Compound, Symmetry, System, Functional, Remark, Result, experiment
rhombohedral ordered GaSe₀.₅S₀.₅, "R3m, #160", -, HSE06+D3, -, enthalpy of formation -0.71 eV/atom, -
tetragonal Pt₆P, "P4/mmm, #123", -, DFT (r2SCAN), -, calculated E_gap 0.00 eV, -
monoclinic La₃SbSe₃, "Cc, #9", -, an optimally tuned hybrid with spin-orbit coupling, -, calculated E_gap 1.20 eV, -
wurtzite beryllium selenide, "P6₃mc, #186", -, "the study of doping limits (r2SCAN, against HSE06's band edges)", -, p-type Fermi-level pinning energy above the valence-band maximum -0.89 eV; n-type doping limit below the conduction band minimum 1.14 eV, -
LaMgGa, P-62m, (11-21) surface, r2SCAN+rVV10, -, surface formation energy 1.11 J/m², -
hexagonal LaIr₅, "P6/mmm, #191", -, r2SCAN+rVV10, -, net spin moment 0.00 μB/atom, -
cubic LiCu, "Pm3̄m, #221", (211) face, r2SCAN+rVV10, -, surface formation energy 0.01 J/m², -
orthorhombic Cs₂TiS₃, "Cmcm, #63", -, r2SCAN+rVV10, -, enthalpy of formation -1.66 eV/atom, -
rhombohedral CaAlGeH, "R3̄m, #166", (101̄4) face, r2SCAN+rVV10, -, surface formation energy 0.68 J/m², -
cubic Hf₂RePd, "Fm3̄m, #225", -, r2SCAN+rVV10, -, volume 17.5 A^3/atom, -
ilmenite-type TiSnO₃, "R3̄, #148", -, DFT (r2SCAN), -, ε_∞ (r2SCAN) 5.75, -
rhombohedral RhF₃ (rhodium trifluoride), "R3̄c, #167", (011̄2) face, r2SCAN+rVV10, -, ionisation energy 7.85 eV, -
Cs2Sn2O3, Pnma, -, DFT (r2SCAN), -, calculated density 4.71 g/cm3; energy relative to competing phases -68 meV/atom; atomisation energy per atom 3.92 eV/atom, density = 4.84 g/cm³ (orthorhombic)
tetragonal PbSO₄ (lead sulfate), "I4₁/a, #88", -, DFT (PBEsol), -, calculated smallest valence-to-conduction band separation at the same k-point 3.98 eV, -
trigonal Hf₂Sb₂N, "P3̄m1, #164", -, DFT (r2SCAN), -, volume 20.6 A^3/atom, -
cubic AcRhSi, "P2₁3, #198", -, DFT (r2SCAN), -, enthalpy of formation -1.02 eV/atom, -
BaNiTeO6, P312, -, r2SCAN+rVV10, -, net spin moment 0.00 μB/atom, -
Zn-doped (10^20.4 cm⁻³) CuInSe₂ alloyed with 30% CuGaSe₂ and grown at 900 °C with an anion share of 1 and a Cu share of 1, -, -, VASP (PBEsol with hybrid band edges), a lower limit, log10 of the solid solubility limit in atoms/cm³ 21.50, -
MoSi2-type TaNi₂, -, "(112) face, no spin", DFT (PBE), -, work function φ 3.85 eV, -
cubic CoIrGa₂, "Fm3̄m, #225", -, DFT (r2SCAN), -, calculated density 12.44 g/cm3; energy relative to competing phases 33 meV/atom; atomisation energy per atom 4.72 eV/atom; electronic DOS g(E_F) 0.25 per eV per atom, -
rhombohedral TlCuRh₂Se₄, "R3m, #160", -, r2SCAN+rVV10, -, energy relative to competing phases 44 meV/atom, -
"zb-BP layer (thickness d = 20 µm, doping N = 4 × 10¹⁵ cm⁻³)", -, -, VASP (PBE), -, V_BD 288 V; critical breakdown field 0.666 MV/cm; field at which the electron impact ionization coefficient reaches 10⁴ cm⁻¹ 0.759 MV/cm, -
tetragonal LaCo₂As₂, "I4/mmm, #139", (103) face, "PET-MAD, on a structure that it relaxed and DFT didn't", -, carbon adatom adsorption energy E_ad predicted by an ML potential on its own relaxed structure 4.12 eV; E_ads(CH₃) from MLIP relaxation 0.92 eV; MLP-predicted E_ad of C minus that of CH₃ on the MLP-relaxed structure 3.19 eV, -
monoclinic LaSm₃Bi₈O₁₈, "Cm, #8", -, DFT (r2SCAN), -, calculated density 8.03 g/cm3; energy relative to competing phases 11 meV/atom, -